CrAl2B2 in Imm2 was studied in DFT-PBEsol, where its lattice parameter a equals 3.057 Å, its cell parameter along the b axis equals 7.262 Å, its cell length c equals 5.144 Å, its ρ_calc equals 3.710 g/cm³ and its average nearest-neighbor distance equals 1.962 Å.
RuCoAl2 in P4/mmm was studied in DFT-PBE, where its average volume per atom equals 12.7 Å³ per atom.
Within PBEsol+U, chalcopyrite ZnSiAs2 ((100) in-plane biaxial strain of -1%) is found to have a hole effective mass (harmonic mean over directions) of 0.168 m₀, an energy difference ΔE with respect to the unstrained lattice of 1.680 meV per atom and an average in-plane stress (tensile positive) of -1.228 GPa.
Ga2SeS in P63mc (+1% uniaxial strain along [1-100]) was studied in PBE+D3(BJ), where its mean strain normal to the load axis equals -0.226 %.
Within DFT-PBE, LaYSc2O6 in P-3m1 ((0001) in-plane biaxial strain of -0.5%) is found to have an energy difference ΔE with respect to the unstrained lattice of 0.602 meV per atom and an average in-plane stress (tensile positive) of -1.191 GPa.
Within DFT-PBE, Ge4SSeTe2 in Pmm2 is found to have a ρ_calc of 5.410 g/cm³, an average nearest-neighbor distance of 2.701 Å, a lattice parameter a of 4.035 Å, a cell parameter along the b axis of 5.851 Å, a cell length c of 8.537 Å and a mean distance d_avg of the 6 nearest atoms from the Ge site of 2.948 Å.
Within DFT-PBEsol, Cu2NiPbS4 in I-4 (under uniaxial strain of +1.6% in the [001] direction, other dimensions fixed) is found to have an average nearest-neighbor distance of 2.261 Å, a shortest S nearest-neighbour distance of 2.179 Å and a maximum distance from S to its first-shell neighbors of 2.277 Å.
Within MACE-MPA-0+D3(BJ) (machine-learned potential), AlTiTaO6 in P42nm is found to have an average volume per atom of 10.4 Å³ per atom.